Calculated properties

Q: What does AM05 give for the (001) surface of Au2Ni3Sn2 (C2/m, No. 12) (15.1 Å thick film)?
A: The electronic density of states near the Fermi level (within about 0.2 eV) is 0.735 states/eV per atom.

Q: What does GGA-PBE give for AlB2-type VB2?
A: The electronic density of states near the Fermi level (within about 0.4 eV) is 0.407 states/eV per atom.